Simulation summary

r²SCAN run on ZnMoO4 (P2/c) finished: total magnetic moment per atom = 0.00 μB/atom
AMSET (on r2SCAN's bands) run on monoclinic LaAs2 (#14) finished: μ_e in the photovoltaic cell = 139.7 cm2/V·s, hole drift mobility in the PV cell = 109.8 cm2/V·s